| Compound | Space group | Case | Theory | WF [eV] |
|---|---|---|---|---|
| LaIr4Ge6(001) surface | I-42m | thickness t = 8.9 Å | MVS | 4.83 |
| CaMgZn2Al(100) surface | I-4m2 | thickness t = 12.6 Å | MVS | 3.64 |
| Mn2Ga5 | P4/mbm | (100) surface, 13.0 Å film | DFT (LDA) | 4.30 |
| TaTcIrAl(110) surface | F-43m | thickness t = 13.1 Å | hybrid DFT (HSE06) | 4.64 |